{"compound": "Si3Ge2Sn", "space_group": "I-4m2, No. 119", "system": "neutral V_Si defect (next to 2 Ge and 2 Si), 30-atom supercell, referenced to the pure elements", "method": "DFT (r2SCAN)", "remark": "doubtful: a label or description may not fit the structure that was computed", "formation energy [eV]": 1.2}
{"compound": "YScAs2O8", "space_group": "I-4m2, No. 119", "system": "neutral V_As defect (site 1 of 2), 36-atom supercell, referenced to the pure elements", "method": "DFT (r2SCAN)", "formation energy [eV]": 12.4}
{"compound": "TaNb2MoCo12", "space_group": "I4mm", "system": "neutral Ta-on-Co antisite (site 1 of 4), 32-atom cell, from the pure elements", "method": "hybrid DFT (HSE06)", "remark": "doubtful: it includes the strain energy of another functional's geometry", "formation energy [eV]": 0.5}
{"compound": "InMnVF6 (indium manganese vanadium fluoride)", "space_group": "P312, No. 149", "system": "neutral v_F defect, 27-atom supercell, referenced to the pure elements", "method": "DFT (PBEsol)", "formation energy [eV]": 4.9}
{"compound": "Sc-Co-Ni-Ga compound Sc2CoNiGa10", "space_group": "P4/mmm, No. 123", "system": "neutral C_i defect, 28-atom supercell, referenced to the pure elements", "method": "DFT (r2SCAN)", "formation energy [eV]": 2.0}
{"compound": "Ta2WN3 (tantalum tungsten nitride)", "space_group": "P-6m2, No. 187", "system": "neutral V_N defect (next to 3 Ta and 3 W), 24-atom supercell, referenced to the pure elements", "method": "DFT (r2SCAN)", "formation energy [eV]": 2.1}
{"compound": "CoNi6Ge4 (cobalt nickel germanide)", "space_group": "P3m1, No. 156", "system": "neutral V_Ge defect (next to 10 Ni), 33-atom supercell, referenced to the pure elements", "method": "r²SCAN+rVV10", "remark": "doubtful: it includes the strain energy of another functional's geometry", "formation energy [eV]": 1.6}
{"compound": "Mo3S5Se", "space_group": "P3m1", "system": "neutral S-on-Se antisite, 36-atom cell, from the pure elements", "method": "TM", "remark": "doubtful: it includes the strain energy of another functional's geometry", "formation energy [eV]": -0.4}
{"compound": "ordered Zr3In0.75Ga0.25", "space_group": "P4/mmm, No. 123", "system": "neutral V_In defect (site 1 of 2), 32-atom supercell, referenced to the pure elements", "method": "DFT (r2SCAN)", "formation energy [eV]": 4.0}
{"compound": "Ca2Pd3Sb2 (calcium palladium antimonide)", "space_group": "C2/m, No. 12", "system": "neutral V_Sb defect, 28-atom supercell, referenced to the pure elements", "method": "r²SCAN+SOC", "remark": "doubtful: it includes the strain energy of another functional's geometry", "formation energy [eV]": 2.2}
{"compound": "ZrCu2Zn", "space_group": "Fm-3m", "system": "neutral Zr-on-Zn antisite, 32-atom cell, from the pure elements", "method": "DFT (r2SCAN)", "formation energy [eV]": 1.8}
{"compound": "Cd3S2Te", "space_group": "P3m1, No. 156", "system": "neutral V_Cd defect (next to 4 S), 24-atom supercell, referenced to the pure elements", "method": "hybrid DFT (HSE06)", "remark": "doubtful: it includes the strain energy of another functional's geometry", "formation energy [eV]": 4.1}
{"compound": "ScZnSn", "space_group": "Pnma", "system": "neutral Sn vacancy, 24-atom cell, from the pure elements", "method": "DFT (PBEsol)", "formation energy [eV]": 1.5}
{"compound": "V3SiC", "space_group": "Pnma", "system": "neutral Si vacancy, 40-atom cell, from the pure elements", "method": "MS-B86bl", "remark": "doubtful: it includes the strain energy of another functional's geometry", "formation energy [eV]": 3.5}
{"compound": "Pd-Ni-Cu compound Pd4NiCu3", "space_group": "P4/mmm, No. 123", "system": "neutral Cu_Pd defect, 32-atom supercell, referenced to the pure elements", "method": "DFT (PBEsol)", "formation energy [eV]": 0.2}
{"compound": "Mg2Rh3Ge2 (magnesium rhodium germanide)", "space_group": "R-3m, No. 166", "system": "neutral Ge_Rh defect (14-fold site), 28-atom supercell, referenced to the pure elements", "method": "MACE-MPA-0 (machine-learned potential)", "formation energy [eV]": 1.8}